the gas-phase dissociative electron attachment e⁻ + SbH2(NCO) → SbH(NCO)⁻ + H
functional: r2SCAN-D4//ωB97X-D3(BJ)
remark: not checked against measurements
thermochemical threshold at 0 K: 0.96 eV

COH* dissociation to CO* + H* on the CoSi(100) surface exposing both Co and Si
functional: RPBE//rev-vdW-DF2
remark: the saddle has no imaginary mode on a rigid slab; the saddle is mainly another motion than the bond's breaking
energy barrier for the surface reaction from the adsorbed initial state: 0.27 eV

free pair of neutral molybdenum and cadmium atoms, lowest electronic state found, relative to the separate atoms
functional: scalar-relativistic r2SCAN
remark: not checked against measurements
potential energy of interaction with the atoms 0.35 Å apart: 8080.4 eV
potential energy of interaction with the atoms 0.4 Å apart: 5550.1 eV
potential energy of interaction with the atoms 0.45 Å apart: 3947.1 eV
potential energy of interaction with the atoms 0.5 Å apart: 2907.5 eV
potential energy of interaction with the atoms 0.6 Å apart: 1671.6 eV
potential energy of interaction with the atoms 0.7 Å apart: 982.5 eV

protonolysis reaction MoO2Br2(g) + CH3OH(g) → MoO2(CH3O)Br(g) + HBr(g)
functional: ωB97M-V//ωB97X-D3(BJ)
remark: this method missed its lab check on activation energies
ΔH‡(298 K) relative to separated reactants on the singlet surface: 32.1 kJ/mol

copper dialuminide (CuAl2) in #140, C_{i} migration, in the slowest direction, within the (001) plane
functional: r2SCAN + harmonic transition-state theory
remark: not checked against measurements
log10 of the diffusion coefficient in m²/s at 100 °C: -34.6
log10 of the diffusion coefficient in m²/s at 400 °C: -21.7
log10 of the diffusion coefficient in m²/s at 800 °C: -15.7
activation energy for diffusion from the Arrhenius slope at 400 °C: 2.15 eV
log₁₀ of the diffusivity prefactor in m²/s at 400 °C: -5.6

gaseous MoF4Cl2, name: dichlorotetrafluoromolybdenum
functional: CCSD(T)//ωB97X-D3(BJ)
remark: not checked against measurements; a large triples correction
electron affinity (vertical): 4.21 eV
electron affinity E(optimized neutral) − E(optimized anion): 4.59 eV
first VDE of the corresponding monoanion: 4.79 eV

amorphous InGaZnO4 of low density (4.75 g/cm³), In atom (bonded to 5 O; 2.77 Å from the defect) at interstitial H (charge -1; as a hydroxyl; nearest metals Zn at 2.6 Å, In at 2.8 Å, In at 2.8 Å, Zn at 2.9 Å and Zn at 3.1 Å)
functional: LAK on r2SCAN geometries
remark: such values missed their lab check, which had only other elements; a learned potential made the glass; it may ionize in a larger cell; metals trap two of the electrons, and in HSE06 such forms are almost never as stable as charge +1
nuclear quadrupole interaction constant C_Q(¹¹⁵In): 187 MHz

the aqueous cleavage of the Si-H bond of SiH(GeH3)2-H (a cluster model of SiGe) by HF2⁻, 3 further explicit waters, etchant at 1 mol/L, associative path
functional: LC-ωPBE-D3(BJ)/SMD//B3LYP-D4
remark: this method missed its lab check; the change with temperature is unreliable
log10 of the per-bond transition state theory rate in s⁻¹ at 80 °C in 1 M etchant: -1.2